Simulation summary

GGA-PBE predicts that NiAl2In [P2/m] has an average bond length from Al to its 3 closest atoms of 2.710 angstrom and an average bond length from In to its 3 closest atoms of 2.604 angstrom.
GGA-PBEsol predicts that Al$_{2}$InGaN$_{3}$As [Amm2] has an average bond length from Al to its 3 closest atoms of 1.929 angstrom.